DFT results

HIO3 (P212121), holes by r²SCAN+SOC -> peak relaxation-time-normalized power factor at 300 K 11 ×10¹⁰ W/(m K² s), peak relaxation-time-normalized power factor at 600 K 19 ×10¹⁰ W/(m K² s), peak relaxation-time-normalized power factor at 900 K 21 ×10¹⁰ W/(m K² s)